Simulation summary

Crystal	Symmetry	Case	Theory	Electron affinity [eV]	observed
R8 Ge	R-3	(11-20) surface, 7.5 Å film, hydrogen-capped	LDA	3.39	-
(11-20)-oriented trigonal BeZn3S3Se surface	P3m1	9.4-Å-thick slab	PBEsol	3.32	-
molybdic oxide-II	-	2D form, 1-layer	r2SCAN	6.89	MoO3 (Pnma): electron affinity = 6.4 eV
BN	F-43m	(110) surface, 10.2 Å film	rSCAN	3.88	BN (cubic, F-43m): electron affinity = -0.3 eV